Calculated properties

| Crystal | Space group | Case | Theory | Remark | Result |
|---|---|---|---|---|---|
| V2NiSi2 | #12 | - | HSE03 | - | D(E) averaged from about 0.2 eV below to about 0.2 eV above EF 0.317 states/eV per atom |
| Rh8CoNi | #10 | - | DFT (PBEsol) | - | Rh4Co–Rh4Ni mixing energy (R-3m endmembers as reference) -0.022 meV atom⁻¹; VRH Poisson's ratio 0.258; polycrystalline longitudinal sound velocity 6.404 km s⁻¹; transverse wave speed cT in a polycrystalline solid 3.657 km s⁻¹; Debye temperature (elastic) 514.5 K |
| Sc6As2S | C2/m | (010) surface, 3.7 Å film | r2SCAN meta-GGA | - | surface energy σ 1.32 J/m2 |
| Ti3WRu2 (1 1 0) | #123 | 4.3 Å thick film | r²SCAN+SOC | doubtful: it includes the strain energy of another functional's geometry | surface energy σ 2.57 J/m2 |
| Ca4O3F2 | #12 | point defect N_O (6-fold site), sublattice concentration 1/9 | r2SCAN meta-GGA | - | energy of substitution 5.57 eV |
| Sr2AgGa | #123 | - | DFT (PBEsol) | - | D(E) averaged from about 0.2 eV below to about 0.2 eV above EF 0.701 states/eV per atom; arithmetic mean of the Voigt and Reuss shear moduli 19.40 GPa; VRH-averaged elastic modulus E 48.70 GPa; C11 54.24 GPa; C12 21.17 GPa; C13 25.05 GPa |
| Ta2RhC | R-3m | Mo substituting for Ta, 1 in 14 | r²SCAN+SOC | doubtful: it includes the strain energy of another functional's geometry | energy of substitution 1.09 eV |
| Na2SiN2 | C2/m | - | SevenNet-0 (machine-learned potential) | doubtful | arithmetic mean of the Voigt and Reuss shear moduli 16.58 GPa; VRH-averaged elastic modulus E 43.53 GPa; VRH Poisson's ratio 0.313; polycrystalline longitudinal sound velocity 5.247 km s⁻¹; transverse wave speed cT in a polycrystalline solid 2.738 km s⁻¹; Debye temperature (elastic) 367.1 K |
| Sc6Au5Ga | #12 | neutral point defect N_i, 36-atom simulation cell, with respect to the elemental phases | r2SCAN meta-GGA | - | energy of formation -1.55 eV |
| Na3GaI4 (1 0 0) | #139 | 9.6 Å thick film | WC | doubtful: it includes the strain energy of another functional's geometry | surface energy σ 0.15 J/m2 |
| WRuCo2 | #123 | neutral point defect W_Ru, 32-site supercell | r²SCAN+rVV10 | - | D(E) averaged from about 0.4 eV below to about 0.4 eV above EF 0.745 states/eV per atom |
| Mg3Pd | P63/mmc | (11-20) surface, 6.9 Å film | HSE06 hybrid DFT | - | calculated VBM–CBM gap 0.00 eV |
| Ti4NiCu | #123 | point defect Co_Ni, sublattice concentration 1/4 | r2SCAN meta-GGA | - | D(E) averaged from about 0.4 eV below to about 0.4 eV above EF 0.715 states/eV per atom |
| Ga4AlN3P2 (1 0 0) | #5 | 15.4 Å thick film | r2SCAN meta-GGA | - | electron affinity 4.83 eV |
| Sc6Ga2N (1 1 1) | #225 | 20.1 Å thick film | HSEsol | - | calculated VBM–CBM gap 0.00 eV |
| YScSe2 | #166 | point defect Te_Se, sublattice concentration 1/14 | r²SCAN+D3(BJ)-ATM | - | energy of substitution 1.19 eV |
| Ce2N2Se (11-20) | #164 | 7.8 Å thick film | r2SCAN meta-GGA | - | surface energy σ 1.04 J/m2 |
| TiNb2Cu (1 1 0) | #99 | 6.9 Å thick film | r2SCAN meta-GGA | - | vacuum work function 4.37 eV |
| MgCu2SnTe4 | #111 | neutral point defect V_Cu, 32-site supercell | HISS | - | D(E) averaged from about 0.4 eV below to about 0.4 eV above EF 0.311 states/eV per atom |
| RuPtNi2 | #123 | point defect Pd_Pt, sublattice concentration 1/8 | r2SCAN meta-GGA | - | D(E) averaged from about 0.4 eV below to about 0.4 eV above EF 1.155 states/eV per atom |
| NiFe | #160 | - | r2SCAN meta-GGA | - | unit-cell parameter a 2.515 Å; lattice parameter c 49.24 Å |
| ZrTaCoSi2 | #119 | - | r2SCAN meta-GGA | - | D(E) averaged from about 0.4 eV below to about 0.4 eV above EF 0.547 states/eV per atom; near-EF spin polarization 2.11 %; highest spin magnetic moment among all atomic sites 1.522 μB |
| MnPd5S | #123 | - | r²SCAN+rVV10 | - | D(E) averaged from about 0.4 eV below to about 0.4 eV above EF 0.388 states/eV per atom; near-EF spin polarization 11.82 %; highest spin magnetic moment among all atomic sites 4.389 μB |
| MgCd2Hg2Se5 | I-4m2 | - | r2SCAN meta-GGA | - | calculated VBM–CBM gap 0.50 eV |